Simulation summary

Crystal; Symmetry; Functional; Result
ordered Zr0.5Ti0.5C; R-3m, no. 166; r2SCAN; "imaginary part of the dielectric constant due to interband transitions at 0.5 eV 33; imaginary part of the dielectric constant due to interband transitions at 0.75 eV 33; imaginary part of the dielectric constant due to interband transitions at 1 eV 26; imaginary part of the dielectric constant due to interband transitions at 1.25 eV 21; imaginary part of the dielectric constant due to interband transitions at 1.5 eV 18; imaginary part of the dielectric constant due to interband transitions at 2 eV 16"
SnAu2Mg; Cmcm, no. 63; r2SCAN; "imaginary part of the dielectric constant due to interband transitions at 3 eV 6.8; imaginary part of the dielectric constant due to interband transitions at 5 eV 3.4"
PdSr2; Pnma, no. 62; r2SCAN; "imaginary part of the dielectric constant due to interband transitions at 0.5 eV 45; imaginary part of the dielectric constant due to interband transitions at 0.75 eV 37; imaginary part of the dielectric constant due to interband transitions at 1 eV 36; imaginary part of the dielectric constant due to interband transitions at 1.25 eV 31; imaginary part of the dielectric constant due to interband transitions at 1.5 eV 19; imaginary part of the dielectric constant due to interband transitions at 2 eV 8.0"
Ni5MnSi; P4/mmm, no. 123; r2SCAN; "imaginary part of the dielectric constant due to interband transitions at 0.5 eV 36; imaginary part of the dielectric constant due to interband transitions at 0.75 eV 29; imaginary part of the dielectric constant due to interband transitions at 1 eV 29; imaginary part of the dielectric constant due to interband transitions at 1.25 eV 32; imaginary part of the dielectric constant due to interband transitions at 1.5 eV 31; imaginary part of the dielectric constant due to interband transitions at 2 eV 30"
AlPd3La2Si4; P-4m2, no. 115; r2SCAN; "imaginary part of the dielectric constant due to interband transitions at 3 eV 14; imaginary part of the dielectric constant due to interband transitions at 5 eV 8.2"
Ru2CoCr; P4/mmm, no. 123; r2SCAN; "imaginary part of the dielectric constant due to interband transitions at 0.5 eV 98; imaginary part of the dielectric constant due to interband transitions at 0.75 eV 80; imaginary part of the dielectric constant due to interband transitions at 1 eV 60; imaginary part of the dielectric constant due to interband transitions at 1.25 eV 46; imaginary part of the dielectric constant due to interband transitions at 1.5 eV 43; imaginary part of the dielectric constant due to interband transitions at 2 eV 38"
Zr2Ta3Mo; R-3m; r2SCAN; "imaginary part of the dielectric constant due to interband transitions at 3 eV 19; imaginary part of the dielectric constant due to interband transitions at 5 eV 11"
Sc2CuSe; Cmcm; r2SCAN; "imaginary part of the dielectric constant due to interband transitions at 0.5 eV 65; imaginary part of the dielectric constant due to interband transitions at 0.75 eV 34; imaginary part of the dielectric constant due to interband transitions at 1 eV 27; imaginary part of the dielectric constant due to interband transitions at 1.25 eV 20; imaginary part of the dielectric constant due to interband transitions at 1.5 eV 12; imaginary part of the dielectric constant due to interband transitions at 2 eV 7.3"
La2ZnSi; Imm2; r2SCAN; "imaginary part of the dielectric constant due to interband transitions at 0.5 eV 27; imaginary part of the dielectric constant due to interband transitions at 0.75 eV 41; imaginary part of the dielectric constant due to interband transitions at 1 eV 39; imaginary part of the dielectric constant due to interband transitions at 1.25 eV 33; imaginary part of the dielectric constant due to interband transitions at 1.5 eV 30; imaginary part of the dielectric constant due to interband transitions at 2 eV 25"
LaAgIn2; Cmcm; r2SCAN; "imaginary part of the dielectric constant due to interband transitions at 0.5 eV 36; imaginary part of the dielectric constant due to interband transitions at 0.75 eV 26; imaginary part of the dielectric constant due to interband transitions at 1 eV 23; imaginary part of the dielectric constant due to interband transitions at 1.25 eV 19; imaginary part of the dielectric constant due to interband transitions at 1.5 eV 21; imaginary part of the dielectric constant due to interband transitions at 2 eV 14"
Cu2Pt5Pd2; C2/m, no. 12; r2SCAN; "imaginary part of the dielectric constant due to interband transitions at 0.5 eV 182; imaginary part of the dielectric constant due to interband transitions at 0.75 eV 101; imaginary part of the dielectric constant due to interband transitions at 1 eV 63; imaginary part of the dielectric constant due to interband transitions at 1.25 eV 42; imaginary part of the dielectric constant due to interband transitions at 1.5 eV 33; imaginary part of the dielectric constant due to interband transitions at 2 eV 21"
ScZrN2; P4/mmm; r2SCAN; "imaginary part of the dielectric constant due to interband transitions at 3 eV 1.9; imaginary part of the dielectric constant due to interband transitions at 5 eV 6.1"
In4Ca5Ge; P4/mmm, no. 123; r2SCAN; "imaginary part of the dielectric constant due to interband transitions at 0.5 eV 43; imaginary part of the dielectric constant due to interband transitions at 0.75 eV 25; imaginary part of the dielectric constant due to interband transitions at 1 eV 18; imaginary part of the dielectric constant due to interband transitions at 1.25 eV 16; imaginary part of the dielectric constant due to interband transitions at 1.5 eV 17; imaginary part of the dielectric constant due to interband transitions at 2 eV 9.3"
Al2Ga2IrCa; Pmma, no. 51; r2SCAN; "imaginary part of the dielectric constant due to interband transitions at 0.5 eV 27; imaginary part of the dielectric constant due to interband transitions at 0.75 eV 16; imaginary part of the dielectric constant due to interband transitions at 1 eV 14; imaginary part of the dielectric constant due to interband transitions at 1.25 eV 14; imaginary part of the dielectric constant due to interband transitions at 1.5 eV 15; imaginary part of the dielectric constant due to interband transitions at 2 eV 29"
SrYBi; I4/mmm; r2SCAN+rVV10; "imaginary part of the dielectric constant due to interband transitions at 3 eV 13; imaginary part of the dielectric constant due to interband transitions at 5 eV 7.7"
Mg2RhPt; Fm-3m; r2SCAN; "imaginary part of the dielectric constant due to interband transitions at 0.5 eV 15; imaginary part of the dielectric constant due to interband transitions at 0.75 eV 18; imaginary part of the dielectric constant due to interband transitions at 1 eV 23; imaginary part of the dielectric constant due to interband transitions at 1.25 eV 28; imaginary part of the dielectric constant due to interband transitions at 1.5 eV 26; imaginary part of the dielectric constant due to interband transitions at 2 eV 17"
Ga2In6Ag; C2/m, no. 12; r2SCAN; "imaginary part of the dielectric constant due to interband transitions at 0.5 eV 185; imaginary part of the dielectric constant due to interband transitions at 0.75 eV 131; imaginary part of the dielectric constant due to interband transitions at 1 eV 82; imaginary part of the dielectric constant due to interband transitions at 1.25 eV 56; imaginary part of the dielectric constant due to interband transitions at 1.5 eV 38; imaginary part of the dielectric constant due to interband transitions at 2 eV 19"
Bi4Zn2Cu2Ca3; P-3m1, no. 164; r2SCAN+rVV10; "imaginary part of the dielectric constant due to interband transitions at 0.5 eV 2.5; imaginary part of the dielectric constant due to interband transitions at 0.75 eV 1.7; imaginary part of the dielectric constant due to interband transitions at 1 eV 2.4; imaginary part of the dielectric constant due to interband transitions at 1.25 eV 4.1; imaginary part of the dielectric constant due to interband transitions at 1.5 eV 6.5; imaginary part of the dielectric constant due to interband transitions at 2 eV 26"
GaAgMg6Ba2; R-3m, no. 166; r2SCAN; "imaginary part of the dielectric constant due to interband transitions at 3 eV 7.8; imaginary part of the dielectric constant due to interband transitions at 5 eV 2.2"
GaNi4Ca2As3; P-4m2, no. 115; r2SCAN; "imaginary part of the dielectric constant due to interband transitions at 0.5 eV 48; imaginary part of the dielectric constant due to interband transitions at 0.75 eV 32; imaginary part of the dielectric constant due to interband transitions at 1 eV 25; imaginary part of the dielectric constant due to interband transitions at 1.25 eV 18; imaginary part of the dielectric constant due to interband transitions at 1.5 eV 15; imaginary part of the dielectric constant due to interband transitions at 2 eV 12"
Sn4Cu4Pr3; Immm, no. 71; r2SCAN; "imaginary part of the dielectric constant due to interband transitions at 3 eV 16; imaginary part of the dielectric constant due to interband transitions at 5 eV 9.0"
Ga8RuU2; P4/mmm, no. 123; r2SCAN; "imaginary part of the dielectric constant due to interband transitions at 3 eV 15; imaginary part of the dielectric constant due to interband transitions at 5 eV 11"
Al6ScLa; P-6m2, no. 187; r2SCAN; "imaginary part of the dielectric constant due to interband transitions at 3 eV 18; imaginary part of the dielectric constant due to interband transitions at 5 eV 9.2"
ZnSr4Ba; P4/mmm, no. 123; r2SCAN; "imaginary part of the dielectric constant due to interband transitions at 0.5 eV 41; imaginary part of the dielectric constant due to interband transitions at 0.75 eV 32; imaginary part of the dielectric constant due to interband transitions at 1 eV 23; imaginary part of the dielectric constant due to interband transitions at 1.25 eV 19; imaginary part of the dielectric constant due to interband transitions at 1.5 eV 14; imaginary part of the dielectric constant due to interband transitions at 2 eV 7.4"
Ga2Au6Y; C2/m, no. 12; r2SCAN; "imaginary part of the dielectric constant due to interband transitions at 3 eV 9.8; imaginary part of the dielectric constant due to interband transitions at 5 eV 6.1"
IrAl6Si2; P-62m; r2SCAN; "imaginary part of the dielectric constant due to interband transitions at 3 eV 29; imaginary part of the dielectric constant due to interband transitions at 5 eV 6.5"
OsTbB4; Pbam, no. 55; r2SCAN; "imaginary part of the dielectric constant due to interband transitions at 3 eV 13; imaginary part of the dielectric constant due to interband transitions at 5 eV 12"
Y3Ir8Zn; R3m; r2SCAN; "imaginary part of the dielectric constant due to interband transitions at 0.5 eV 94; imaginary part of the dielectric constant due to interband transitions at 0.75 eV 72; imaginary part of the dielectric constant due to interband transitions at 1 eV 54; imaginary part of the dielectric constant due to interband transitions at 1.25 eV 47; imaginary part of the dielectric constant due to interband transitions at 1.5 eV 40; imaginary part of the dielectric constant due to interband transitions at 2 eV 40"
Rh3MgB; Pm-3m, no. 221; r2SCAN; "imaginary part of the dielectric constant due to interband transitions at 0.5 eV 37; imaginary part of the dielectric constant due to interband transitions at 0.75 eV 31; imaginary part of the dielectric constant due to interband transitions at 1 eV 20; imaginary part of the dielectric constant due to interband transitions at 1.25 eV 21; imaginary part of the dielectric constant due to interband transitions at 1.5 eV 20; imaginary part of the dielectric constant due to interband transitions at 2 eV 33"
TiV4Mo5; P4/mmm; r2SCAN; "imaginary part of the dielectric constant due to interband transitions at 0.5 eV 80; imaginary part of the dielectric constant due to interband transitions at 0.75 eV 40; imaginary part of the dielectric constant due to interband transitions at 1 eV 27; imaginary part of the dielectric constant due to interband transitions at 1.25 eV 28; imaginary part of the dielectric constant due to interband transitions at 1.5 eV 29; imaginary part of the dielectric constant due to interband transitions at 2 eV 27"
Al2Ga8Ag3; C2/m, no. 12; r2SCAN; "imaginary part of the dielectric constant due to interband transitions at 0.5 eV 137; imaginary part of the dielectric constant due to interband transitions at 0.75 eV 99; imaginary part of the dielectric constant due to interband transitions at 1 eV 77; imaginary part of the dielectric constant due to interband transitions at 1.25 eV 64; imaginary part of the dielectric constant due to interband transitions at 1.5 eV 51; imaginary part of the dielectric constant due to interband transitions at 2 eV 31"
ScMgCo; I4mm; r2SCAN; "imaginary part of the dielectric constant due to interband transitions at 0.5 eV 27; imaginary part of the dielectric constant due to interband transitions at 0.75 eV 37; imaginary part of the dielectric constant due to interband transitions at 1 eV 29; imaginary part of the dielectric constant due to interband transitions at 1.25 eV 25; imaginary part of the dielectric constant due to interband transitions at 1.5 eV 19; imaginary part of the dielectric constant due to interband transitions at 2 eV 19"